With hybrid DFT (HSE06), we obtain for an N dangling bond (backed by two Si) with added F near the interface of Si3N4 on the polar faces of GaN (2.5 Å into the amorphous Si3N4 from interface 2, the N face, (000-1), of GaN against Si3N4) (remark: one site in one model; the passivant doesn't stay bonded at the defect; the defect moves or rebonds away from this site; this method missed its lab check) an isotropic HFCC (14N) of the atom with the largest spin population, charge state +1 of 25.4 MHz.
With hybrid DFT (HSE06), we obtain for a Ga-site vacancy with H added, near the interface of Al2O3 on GaN(0001) (0.8 Å into the GaN from interface 1, the Ga face, (0001), of GaN against Al2O3) (remark: one site in one model; this method missed its lab check) an isotropic HFCC (14N) of the atom with the largest spin population, charge state -1 of 34.4 MHz.
Calculations on an O vacancy with extra NH, near the a-HfO2/a-Al2O3 interface (0.1 Å into the amorphous Al2O3 from interface 1) with hybrid DFT (HSE06) (remark: one site in one model; this method missed its lab check) yield an isotropic HFCC (14N) of the atom with the largest spin population, charge state +1 of 28.2 MHz.
With hybrid DFT (HSE06), we obtain for N-decorated O vacancy near the interface of amorphous Al2O3 on amorphous InGaZnO4 (6.6 Å into the amorphous InGaZnO4 from interface 2) (remark: one site in one model; the defect moves or rebonds away from this site; this method missed its lab check) an isotropic HFCC (14N) of the atom with the largest spin population, charge state +3 of 15.3 MHz.